Computed values

Crystal & Space group & Theory & Result \\
\hline
Sc5MgZr4 & P4/mmm & r2SCAN & nearest-neighbour Sc–Zr distance 3.15 Å; shortest Mg–Mg bond length 3.23 Å; shortest Sc–Sc bond length 3.23 Å \\
Hf5Mn4In & P4/mmm, #123 & r2SCAN & nearest-neighbour Hf–Mn distance 2.68 Å; nearest-neighbour Hf–In distance 3.09 Å \\
KLiPbO3 & P2_1/m, #11 & r2SCAN & nearest-neighbour Li–O distance 1.90 Å; nearest-neighbour Pb–O distance 2.11 Å; nearest-neighbour K–O distance 2.78 Å \\
LaMn2Si3 & Cmcm, #63 & r2SCAN & nearest-neighbour Mn–Si distance 2.39 Å; nearest-neighbour La–Si distance 3.14 Å \\
KFeIrO6 & C2 & r2SCAN+U & nearest-neighbour Ir–O distance 1.80 Å; nearest-neighbour Fe–O distance 1.83 Å; nearest-neighbour K–O distance 2.72 Å \\
La4CoAl & F-43m, #216 & r2SCAN & nearest-neighbour La–Co distance 2.82 Å; shortest Al–Al bond length 2.86 Å; nearest-neighbour La–Al distance 3.49 Å \\
CuSnSbSe3 & P2_1/m, #11 & r2SCAN+rVV10 & nearest-neighbour Cu–Se distance 2.48 Å; nearest-neighbour Sb–Se distance 2.72 Å; nearest-neighbour Sn–Se distance 2.94 Å \\
CuCoV4O12 & P1 & r2SCAN+U & nearest-neighbour V–O distance 1.65 Å; nearest-neighbour Cu–O distance 1.96 Å; nearest-neighbour Co–O distance 1.99 Å \\